We ran rev-vdW-DF2 on Al(hfac)(CH3) adsorbed on Rh(211) (hfac: hexafluoroacetylacetonate) and found that its net Bader charge on the adsorbate is 0.27 e, its work function change on adsorption (one adsorbate per 1.78 nm²) is 0.13 eV and its highest harmonic wavenumber of the adsorbate is 3098 cm-1.

When the reaction [C6H5N]H* + Ru(EtCp)(dmpd) → [C6H5N]Ru(EtCp)* + Hdmpd (Ru(EtCp)(dmpd) = (2,4-dimethylpentadienyl)(ethylcyclopentadienyl)ruthenium) at a full inhibitor layer of aniline (bound by aniline → C6H6N* + ½ H2; 4.5 per nm²), less one molecule per cell, on bare TiN(100) (1.78 nm² cell, gas at 10 Pa) is calculated with transition-state theory on optB88-vdW//r2SCAN+rVV10 (remark: not checked against measurements; from a constrained structure, not a true saddle; its electronic state is in doubt; the final products' energy is unknown; with estimated vibrations), the log10 of the net rate per site in s⁻¹, ignoring competing reactions (150 °C) is -47.1, the log10 of the net rate per site in s⁻¹, ignoring competing reactions (250 °C) is -38.4 and the log10 of the net rate per site in s⁻¹, ignoring competing reactions (350 °C) is -32.5.

When the gas-phase dissociative electron attachment e⁻ + SiMeBr3 → SiBr3 + CH3⁻ is calculated with B2GP-PLYP-D3(BJ)//ωB97X-D3(BJ) (remark: not checked against measurements), the thermochemical threshold energy at 0 K is 3.80 eV.

We ran rev-vdW-DF2 on the reaction TiCpCl3* → TiCl3* + (Cp)* on Al-terminated γ-TiAl(110) (remark: this method puts whole depositions too far uphill) and found that its reaction energy (each species adsorbed separately) is -0.34 eV.

We ran ωB97M-V//ωB97X-D3(BJ) on gaseous SiI4 (name: silicon tetraiodide) and found that its I 5p share of the extra electron's orbital in the relaxed anion is 57 %, its Si 3s share of the extra electron's orbital in the relaxed anion is 29 %, its Si 3p share of the extra electron's orbital in the relaxed anion is 9 % and its root-mean-square radius of the extra electron's orbital in the relaxed anion is 2.8 Å.

We ran GGA-PBEsol on perovskite SrTiO3 with 1 Mg and 2 Nb both substituting for Ti per 4 formula units (most favorable arrangement found, cell and ions relaxed, space group P1, referred to pseudo-cubic axes a ≤ b ≤ c) (remark: the same calculation in r2SCAN+rVV10 missed its lab check; functionals disagree on how polar it is; the cell is polar, so this may be a frozen ferroelectric's response; omits the quantum motion that keeps real SrTiO3 non-polar) and found that its soft-mode frequency along a is 34 cm-1, its soft-mode frequency along b is 51 cm-1, its soft-mode frequency along c is 68 cm-1, its soft-mode share of the ionic permittivity along a is 0.52, its soft-mode share of the ionic permittivity along b is 0.22 and its soft-mode share of the ionic permittivity along c is 0.13.

We ran ωB97M-V/SMD//B3LYP-D4 on the aqueous cleavage of the Si-Si bond of Si(OH)3-SiH3 (a cluster model of silicon) by F⁻ (no further explicit waters, etchant at 1 mol/L, associative path) (remark: this method missed its lab check; with so few waters the separated reactants lie too high, so the etchant seems too reactive) and found that its electronic energy of the product complex relative to the separated reactants is -161.6 kJ/mol.

When Si(nPr)Cl3 adsorbed on dried amorphous SiO2, with strained, exposed Si and 1.4 free OH per nm² (coverage 0.69 per nm², reacted: split into SiC3H7Cl2 (on O) and Cl (on Si), 1 Si-Cl bond opened) is calculated with rev-vdW-DF2//r2SCAN+rVV10 (remark: the same calculation in r2SCAN+rVV10 missed its lab check; one small patch, and a learned potential made the glass; the surface is metastable, as it has a lower form; other products may be lower), the reactive adsorption energy from the gas (negative if exothermic) is -2.95 eV.

We ran PBE0-D3(BJ)//ωB97X-D3(BJ) on the gas-phase dissociative ionization e⁻ + W(tBu)F5 → W(tBu)F4 + F⁺ + 2 e⁻ (remark: not checked against measurements) and found that its thermochemical threshold energy at 0 K is 21.59 eV.

When a free pair of neutral krypton and xenon atoms (lowest state found, referenced to the free atoms) is calculated with scalar-relativistic CCSD(T) (remark: the same calculation in r2SCAN missed its lab check on noble gases' repulsion below 80 eV), the interaction energy (1.8 Å apart) is 21.51 eV, the interaction energy (2 Å apart) is 12.48 eV, the interaction energy (2.2 Å apart) is 7.116 eV, the interaction energy (2.4 Å apart) is 3.982 eV, the interaction energy (2.6 Å apart) is 2.179 eV and the interaction energy (2.8 Å apart) is 1.162 eV.

We ran HSE06 on a substitutional carbon impurity at the zinc site in ZnSe (atoms exchanged with reservoirs of the pure elements) (remark: not checked against measurements) and found that its formation energy with Fermi level in mid gap is 6.78 eV, its most stable charge with Fermi level in mid gap is 1 e, its formation energy with Fermi level at valence band top (charge +2) is 4.75 eV, its formation energy with Fermi level at valence band top (charge +1) is 5.57 eV, its formation energy with Fermi level at valence band top (charge 0) is 7.05 eV and its formation energy with Fermi level at valence band top (charge -1) is 8.96 eV.

We ran LDA on the polar Pca2₁ phase of Hf0.5Zr0.5O2 with 6.25 cat.% Gd and compensating vacancies on 1.56% of O sites (epitaxially strained to the (111) plane of the polar phase at +1% biaxial strain, in its own lowest-energy orientation, single Hf15Zr15Gd2O63 SQS) (remark: not checked against measurements) and found that its energy relative to the polar Pca21 film is 0.0 meV per formula unit.